First-principles data

Within PBE0-D3(BJ)//ωB97X-D3(BJ), the electron-induced loss of a singly charged hydrogen cation from gas-phase SiHClBr2 leaving neutral SiClBr2 and 2 free electrons (remark: not checked against measurements) is found to have a thermodynamic threshold energy at 0 K of 17.21 eV.
Within PBE0-D3(BJ)//ωB97X-D3(BJ), the gas-phase dissociative electron attachment e⁻ + SbH2(OEt) → SbH2⁻ + OEt (remark: not checked against measurements; a structure keeps a stray imaginary mode) is found to have a thermodynamic threshold energy at 0 K of 1.24 eV.
Within r²SCAN-D4//ωB97X-D3(BJ), the gas-phase dipolar dissociation e⁻ + Ru(CO)(PH3) → Ru(PH3)⁻ + CO⁺ + e⁻ (remark: not checked against measurements; a ground state's spin is unsure) is found to have a thermodynamic threshold energy at 0 K of 15.51 eV.
Within r²SCAN-D4//ωB97X-D3(BJ), the gas-phase ion-pair formation e⁻ + AlMe(NHtBu) → AlMe⁺ + NHtBu⁻ + e⁻ (remark: not checked against measurements) is found to have a thermodynamic threshold energy at 0 K of 9.77 eV.
the gas-phase ion-pair formation e⁻ + HMe-amd → CH3NCCH3⁺ + NHMe⁻ + e⁻ (parent molecule: N,N'-dimethylacetamidine) was studied in PBE0-D3(BJ)//ωB97X-D3(BJ) (remark: not checked against measurements), where its thermodynamic threshold energy at 0 K equals 9.22 eV.
Within B2GP-PLYP-D3(BJ)//ωB97X-D3(BJ), the GeCl3 + rearranged OCH2CF3⁺ + 2e⁻ channel in the electron ionization of gas-phase GeCl3(OCH2CF3) (remark: not checked against measurements) is found to have a thermodynamic threshold energy at 0 K of 11.53 eV.
Within B2GP-PLYP-D3(BJ)//ωB97X-D3(BJ), the gas-phase dissociative ionization e⁻ + ZnMe(OCH2CF3) → ZnMe + OCH2CF3⁺ (rearranged) + 2 e⁻ (remark: not checked against measurements) is found to have a thermodynamic threshold energy at 0 K of 11.83 eV.
Within CCSD(T)//ωB97X-D3(BJ), the gas-phase dissociative ionization e⁻ + Zr(NMe2) → Zr + NMe2⁺ + 2 e⁻ (remark: not checked against measurements; a ground state's spin is unsure; an atom's spin-orbit lowering may be too small; the ion is taken intact, though it has a lower isomer) is found to have a thermodynamic threshold energy at 0 K of 12.57 eV.